Computed values

At the r²SCAN+U level, Mn₄O₇F (P1) shows an occupation n_3d per Mn atom of 4.8, a band center ε_3d − EF of occupied Mn states of -4.75 eV, an occupation n_2p per O atom of 4.9, a band center ε_2p − EF of occupied O states of -3.86 eV, an occupation n_2p per F atom of 5.6 and a band center ε_2p − EF of occupied F states of -6.11 eV. According to DFT-r2SCAN, Ba₃Al₁₀GeO₂₀ (C2/m) has an occupation n_4p per Ge atom of 1.0, an occupied Ge 4p band center relative to the valence band maximum of -4.26 eV, an occupation n_2p per O atom of 5.2 and an occupied O 2p band center relative to the valence band maximum of -2.18 eV.